Calculated properties

When (CH3)3CNH2 adsorbed on NH-precovered Ir(111) with 7.8 NH per nm² (1.03 nm² of surface per periodic cell) is calculated with optB88-vdW//rev-vdW-DF2 (remark: the same calculation in rev-vdW-DF2 missed its lab check on clean surfaces; the layer has a lower arrangement that the search missed; it binds differently on the clean surface), the change in adsorption energy relative to the clean surface (positive = weaker binding) is 0.87 eV.